Calculated properties

Task: estimate the r2SCAN meta-GGA result for BaCuSn2 (Cmmm).
Answer: nearest neighbours (Cu–Sn) 2.63 Å and nearest neighbours (Ba–Sn) 3.59 Å

Task: estimate the r2SCAN+rVV10 result for CmPSe4 (P-1).
Answer: nearest neighbours (P–Se) 2.16 Å and nearest neighbours (Cm–Se) 2.90 Å

Q: What does r2SCAN+rVV10 give for Sr2AcPaSb4 (P2/m)?
A: The nearest neighbours (Pa–Sb) is 3.07 Å, the nearest neighbours (Sr–Sb) is 3.28 Å and the nearest neighbours (Ac–Sb) is 3.31 Å.

Q: What does r2SCAN meta-GGA give for Ba2Ga3Sn (Fmmm)?
A: The nearest neighbours (Ga–Ga) is 2.48 Å, the nearest neighbours (Ga–Sn) is 2.71 Å and the nearest neighbours (Ba–Sn) is 3.62 Å.